Calculated properties

| formula | symmetry | case | method | remark | result | measured |
|---|---|---|---|---|---|---|
| intermetallic LiZn₃ | P6₃/mmc, No. 194 | (0001) surface plane, film thickness 4.3 Å | MACE-MPA-0 (machine-learned potential) | - | surface energy γ 0.72 J/m2 | - |
| indium bismuthide | - | (110)-oriented film, slab thickness of about 10 Å | PW91 | - | theoretical lowest direct bandgap 0.192 eV | - |
| alpha-sodium aluminate | R3̄m, No. 166 | neutral Na monovacancy (VNa), +1.2% biaxial strain in the (0001) plane of the ordered structure, 28-atom supercell | PBE+rVV10L | - | cell spin magnetic moment 0.999 Bohr magnetons; largest single-site spin moment (m_max) 0.089 Bohr magnetons | - |
| YScN2 | P4/mmm | (110) surface, 7.1 Å film | LDA | - | VBM depth below vacuum 3.50 eV | - |
| Al₂GaInY₂N₆ | P1, No. 1 | - | HSE06@PBE | - | theoretical bandgap energy 3.43 eV | - |
| TiCoGe | P31m | neutral N interstitial, 27-atom cell | PBE | - | maximum host-atom displacement Δr_max 0.268 Å | - |
| aluminum gallium telluride Al₃GaTe₄ | I4̄2m, No. 121 | - | HSE03 | - | theoretical bandgap energy 0.00 eV | - |
| cubic perovskite potassium nickel trifluoride | - | - | PBEsol+U | - | largest single-site spin moment (m_max) 1.744 Bohr magnetons | ordered moment 1.9 μB (perovskite, for Ni, neutron diffraction) |
| rubidium bismuth oxide RbBiO₂ | C2/c, No. 15 | (0 0 1) surface plane, film thickness 5.0 Å | HSE06 | - | VBM depth below vacuum 5.11 eV | - |
| zinc-blende SiGe | F4̄3m, No. 216 | (1 1 0) surface plane, 7.8 Å thick hydrogen-passivated film | PBE0@PBE | - | VBM depth below vacuum 5.26 eV | - |
| intermetallic Fe₂Co₃PdNi₂ | Pmmm, No. 47 | - | PBEsol | - | electronic DOS in a window of about ±0.4 eV centered on the Fermi energy 0.869 states/eV per atom; spin polarization P close to the Fermi level -43.18 %; largest single-site spin moment (m_max) 2.711 Bohr magnetons | - |
| Li3Ga2AlSO5 | P1 | - | PBE+D3(BJ) | - | electron effective mass m* 0.40 m_e | - |
| Mg3ZnSn2O8 | R-3m | - | MACE-MPA-0 (machine-learned potential) | - | atomic volume 11.7 A^3/atom | - |
| corundum V2O3 | R-3c | (0001) surface, 9.5 Å film | PBEsol | - | mean nearest-neighbor separation 1.877 Å; film thickness (nucleus to nucleus) 8.292 Å; shortest interatomic distance 1.769 Å | - |
| Ge2Sb2Te5 | Cm | (010) surface, 9.0 Å film | WC | doubtful: it includes the strain energy of another functional's geometry | surface energy γ 0.29 J/m2 | - |
| magnesium cadmium zinc oxide MgCd₂ZnO₄ | Amm2, No. 38 | - | MACE-MPA-0 (machine-learned potential) | - | E_f -1.62 eV per atom | - |
| intermetallic YNi₅ | P6/mmm, No. 191 | neutral Ni monovacancy (VNi) (8-fold site), simulation box of 36 atoms | PBE | - | mean outward displacement of first-shell atoms from the defect site -0.031 Å; maximum host-atom displacement Δr_max 0.050 Å | - |
| epsilon-dititanium nitride | P4₂/mnm, No. 136 | (0 0 1) surface plane, film thickness 7.5 Å | PBEsol | - | surface energy γ 3.01 J/m2 | - |
| silver | - | Au substitutional (AuAg), 1 out of 27 | PBE | doubtful: it includes the strain energy of another functional's geometry | energy of substitution -0.14 eV | - |
| silica | I4₁/amd, No. 141 | (1 0 0) surface plane, film thickness 3.5 Å | PBEsol | - | surface energy γ 0.97 J/m2 | SiO2 (amorphous): mean surface energy 0.27 J/m² (surface enthalpy) |
| hcp Cu | P63/mmc | (0001) surface, 10.3 Å film | revPBE | - | electronic DOS in a window of about ±0.2 eV centered on the Fermi energy 0.361 states/eV per atom | - |
| niobium tin sulfide Nb₃SnS₈ | - | freestanding sheet | PBEsol | - | E_f -0.82 eV per atom | - |
| Zn₅S₄Se | R3m, No. 160 | (112̄0) surface plane, film thickness 5.7 Å | PBEsol | - | surface energy γ 0.50 J/m2 | - |
| MoSeTe | P6₃mc, No. 186 | Sb at the Te position (SbTe), 1 out of 8 | vdW-DF | doubtful: it includes the strain energy of another functional's geometry | energy of substitution 1.15 eV | - |
| rock-salt lead selenide | - | (1 1 0) surface plane, film thickness 13.2 Å | r2SCAN+rVV10 | - | VBM depth below vacuum 4.77 eV | - |
| In₃P₂As | I4̄m2, No. 119 | - | PBE+D3(BJ) | doubtful: it includes the strain energy of another functional's geometry | E_f -0.17 eV per atom | - |
| GaInSeTe | P6̄m2, No. 187 | Sn at the Ga position (SnGa), biaxially strained by -0.5% in the ordered crystal's own (0001) plane, 1 out of 8 | optB88-vdW | doubtful: the moment doesn't fit the electron count, so bands are partly filled on this k-mesh | cell spin magnetic moment 0.662 Bohr magnetons; largest single-site spin moment (m_max) 0.111 Bohr magnetons | - |
| NbAsP | - | (100)-oriented film, thickness ≈ 8 Å, indices referred to the ordered cell, Ge substituted for the outermost As | PBEsol | - | mean nearest-neighbor separation 2.405 Å; vertical distance between the top and bottom atoms 6.387 Å; substituent–host nearest-neighbor distance in the film 2.660 Å | - |
| B₅P₃As₂ | Imm2, No. 44 | - | PBEsol | - | G_VRH 147.8 GPa; Young's modulus (Voigt–Reuss–Hill average) 338.3 GPa; polycrystalline Poisson's ratio ν (Hill average) 0.144; estimated Vickers hardness (empirical correlation) 22.32 GPa | - |
| GeO | - | sheet | LDA | - | EA 3.14 eV | - |
| B20 nickel monosilicide | - | - | PW91 | - | electronic DOS in a window of about ±0.4 eV centered on the Fermi energy 0.379 states/eV per atom | - |
| 1T-tin diselenide | P3̄m1, No. 164 | freestanding sheet, 2-layer slab | PBE+D3(BJ) | - | mean nearest-neighbor separation 2.730 Å; vertical distance between the top and bottom atoms 9.195 Å; average interlayer spacing 6.001 Å | - |